{"compound": "ZnO(10-10) (wurtzite, clean surface)", "system": "surface Zn atom (bonded to 2 O, and to Cl of the adsorbate; 0.1 Å above the adsorbate-free surface's top heavy atom) beside the adsorbed product of the step TiCl3* → TiCl2* + Cl* (earlier: TiCl4 dissociates at its bond to Cl), coverage 0.75 per nm²", "method": "HSE06 ΔSCF on r²SCAN+rVV10 geometries", "remark": "its lab check passed, but had no case like this; its calibration, in a metal, may not carry over; the product may have lower forms", "EB(Zn 2p3/2) (adsorbate-free surface E_vac = 0, calibrated to one experimental line) [eV]": 1027.75}